| compound | space group | functional | energy of mixing from Cs4PbCl6 and Rb4PbCl6 in the R-3c structure [meV/atom] |
|---|---|---|---|
| Cs7RbPb2Cl12 | R32 | PBE | -3.747 |